First-principles data

Within HSE06 ΔSCF on r²SCAN+rVV10 geometries, an F atom (in F3Si; bonded to Si, and to Hf of the surface) of reacted SiF4 (split into F3Si (on Hf and O) and F (on Hf)) on fluorinated monoclinic HfO2(001) with 7.6 × 10¹⁴ bridging F atoms/cm² (θ = 0.95 nm⁻²) (remark: its lab check passed, but had no case like this; one of several forms of this termination; the surface is metastable, as it has a lower form; other products may be lower) is found to have an EB(F 1s) (adsorbate-free surface E_vac = 0, calibrated to one experimental line) of 693.74 eV.